AuAlSe2 [R-3m] by LDA -> ΔHf -0.5 eV per atom
In4N3P [R3m] by PET-OMat-S (machine-learned potential) -> ΔHf 0.1 eV per atom
FeS [P63/mmc] by r2SCAN+rVV10 (remark: doubtful: a missing or small moment may come from starting with too little spin, or none) -> ΔHf -0.2 eV per atom; vs lab value: FeS (Fe-rich pyrrhotite): formation enthalpy -23.9 kcal/mol
TiMoFe2As4 [Pm] by r2SCAN -> ΔHf -0.4 eV per atom
MnCr2GeSe6 [R3] by r2SCAN -> ΔHf -0.6 eV per atom
Pb3HgSTe3 [R3m] by PBEsol -> ΔHf -0.3 eV per atom
Pd4Ag5 [C2/m] by MS-PBEl -> ΔHf 0.0 eV per atom
NaMnSi2O6 [C2/c], moments aligned ferromagnetically by PBEsol -> ΔHf -2.5 eV per atom
Hf2NbC2N [Imm2] by PET-MAD-S 1.6 (machine-learned potential) -> ΔHf -1.3 eV per atom
YLuCu4O8 [I-4] by SevenNet-l3i5 (machine-learned potential) -> ΔHf -1.7 eV per atom
PNO2Br6 [C2/m] by rev-vdW-DF2 -> ΔHf -0.2 eV per atom
ordered SnVS0.5Se3.5 [P3m1] by SOGGA (remark: doubtful: it includes the strain energy of another functional's geometry) -> ΔHf -0.3 eV per atom